DFT results

| Compound | System | Method | Remark | Mean polar displacement Δ_Sr along a [Å] | Mean polar displacement Δ_Sr along b [Å] | c component of the average Sr polar displacement [Å] | Ionic polarization calculated from formal charges [μC/cm2] |
|---|---|---|---|---|---|---|---|
| Be-doped rock-salt SrO (4 Be replacing Sr in 16 formula units) | single quasirandom supercell with P1 symmetry at zero stress, pseudocubic axes a, b, c from shortest to longest | LDA | not checked against measurements; includes local shifts around the defects | 0.027 | 0.077 | 0.042 | 15.3 |